Simulation summary

formula & system & functional & remark & result \\
\hline
an O vacancy near the interface of HfO2 on Ga-terminated GaAs(001) & 2.3 Å into the amorphous HfO2 from interface 2, the lower cation-terminated (001) face of GaAs against HfO2, at a site bonded to 3 Hf & TASK & one site in one model; one charge is only metastable; the glass itself may hold the carrier; the defect moves or rebonds away from this site; not converged with the cell's size; a charge may be bound only by the small cell; a lower structure may be missing; the same calculation in HSE06 missed its lab check & energy of the +2/+1 transition level relative to the valence-band edge of GaAs 2.44 eV \\
As vacancy near the interface of Al2O3 on As-terminated GaAs(001) & 9.4 Å into the GaAs from interface 1, the upper As-terminated (001) face of GaAs against Al2O3, at a site bonded to 4 Ga & TASK & one site in one model; one charge is only metastable; the same calculation in HSE06 missed its lab check & energy of the +3/+2 transition level relative to the valence-band edge of GaAs -0.13 eV; energy of the +3/+1 transition level relative to the valence-band edge of GaAs -0.37 eV; energy of the +2/+1 transition level relative to the valence-band edge of GaAs -0.61 eV \\
an As vacancy near the interface of pseudomorphic Al0.25Ga0.75As on GaAs(001) & 6.4 Å into the GaAs from interface 1, at a site bonded to 4 Ga & TASK & one site in one model; one charge is only metastable; the same calculation in HSE06 missed its lab check & energy of the +3/+2 transition level relative to the valence-band edge of GaAs -0.05 eV; energy of the +3/+1 transition level relative to the valence-band edge of GaAs -0.22 eV; energy of the +2/+1 transition level relative to the valence-band edge of GaAs -0.39 eV \\